Simulation summary

[r²SCAN+rVV10] unsupported (001) nanosheet comprising 4 cationic layers of t-ZrO2 (P42/nmc), hkl in the 3.6 × 3.6 × 5.2 Å cell setting, 2 H2O/26 Å² adsorbed on each face (remark: not checked against measurements; the film left that phase as it relaxed, and what it became depends on the search): half the slab's total excess 2D stress along the 5.08 Å lattice vector (tensile positive) = -4.22 N/m, excess stress per surface transverse to the 5.08 Å cell edge (positive values tensile) = -2.18 N/m, magnitude of the excess shear stress per face along the 5.08 Å cell edge = 0.01 N/m